| Formula | Symmetry | System | Theory | Remark | Energy of substitution [eV] |
|---|---|---|---|---|---|
| Ir3Sn7 | Im-3m, cubic | Pt_Ir, 1-in-12 replacement | r²SCAN+rVV10 | - | 0.32 |
| CaAu2Al | Pnma, orthorhombic | Zn_Al, 1-in-8 replacement | r²SCAN+SOC | doubtful: it includes the strain energy of another functional's geometry | 0.46 |
| A15 Nb3Sn | Pm-3n, cubic | vanadium incorporated on the Sn sublattice, 1-in-8 replacement | r2SCAN meta-GGA | - | 0.59 |
| NaMnSi2O6 | C2/c | Pt substituting for Mn, 1 in 4 | r²SCAN+rVV10 | doubtful: it includes the strain energy of another functional's geometry | 5.31 |
| Hf4Zr2CN5 | C2/m | O substituting for N (site 2 of 3), 1 in 15 | r2SCAN meta-GGA | - | -1.31 |
| NbPtSi | Pnma | Cu substituting for Pt, 1 in 8 | r2SCAN meta-GGA | - | 1.09 |
| CdHg4Te5 | Cm, monoclinic | Ga_Hg (site 2 of 2), 1-in-12 replacement | r2SCAN meta-GGA | doubtful | 0.13 |
| NiCo2O4 | Imma | Mn substituting for Co (6-fold site), 1 in 8 | r2SCAN meta-GGA | - | -2.09 |
| HgWO4 | C2/c, monoclinic | Ga_Hg, 1-in-4 replacement | HSE06 hybrid DFT | doubtful: it includes the strain energy of another functional's geometry | -0.89 |
| La2Au4CuGa3 | P-4m2, tetragonal | Co_Au (site 2 of 3), 1-in-16 replacement | DFT (PBEsol) | - | 1.01 |
| pyrochlore La2Zr2O7 | - | Si_O (next to 4 La), 1-in-28 replacement | HSE06 hybrid DFT | - | 11.31 |
| V3B2 | P4/mbm, tetragonal | Cd_V (12-fold site), 1-in-18 replacement | DFT (PBEsol) | - | 3.03 |
| Ga2AlN2P | P6_3mc, hexagonal | Sb_P, 1-in-6 replacement | rMS-RPBEl | doubtful: it includes the strain energy of another functional's geometry | 2.49 |
| Al2BP2As | P3m1 | Sn substituting for Al (site 4 of 4), 1 in 16 | DFT (PBEsol) | doubtful | 1.75 |
| HfZr2Se3Te3 | P3m1, trigonal | Bi_Te (site 3 of 3), 1-in-12 replacement | PET-OMat-S (machine-learned potential) | doubtful: it includes the strain energy of another functional's geometry | 1.45 |
| Li2ZnSnSe4 | Pc, monoclinic | S_Se (site 2 of 4), 1-in-16 replacement | DFT (PBEsol) | - | -0.25 |